With HSE06 ΔSCF on r2SCAN+rVV10 geometries, we obtain for a surface Zr atom (bonded to 6 O, and to I of the adsorbate; 1.3 Å below the adsorbate-free surface's top heavy atom; one of 3 alike) beside reacted SiH2I2 (split into H2ISi (on O and Zr) and I (on Zr)) on pristine (-111) facet of m-ZrO2 (coverage 0.75 per nm²) (remark: its lab check passed, but had no case like this; other products may be lower; less sure for a transition metal in a compound) a XPS chemical shift of Zr 3d5/2 from the substrate component of -0.05 eV.